Q: What does rev-vdW-DF2 give for TlAg3Al2F10 (Pmm2, orthorhombic)?
A: The Ag–neighbour distance averaged over the 4 closest atoms is 2.434 Å.

Q: What does HSE06+D3(BJ) give for an ultrathin sheet of WSSe (Pnma, orthorhombic) (3 monolayers) (remark: doubtful)?
A: The electron effective mass m* is 0.54 m_e.

Task: estimate the r2SCAN+D4 result for a neutral vacant aluminum site (VAl) (site 3 of 6) in GaAl6P4As3 (R3m, rhombohedral) (42-atom supercell, referenced to the pure elements).
Answer: ΔEf 5.5 eV

Task: estimate the DFT (LDA) result for CuSn3O4 (I4mm, tetragonal).
Answer: average DOS within approximately ±0.4 eV of the Fermi level 0.368 states/eV per atom and maximum local spin moment 0.000 μ_B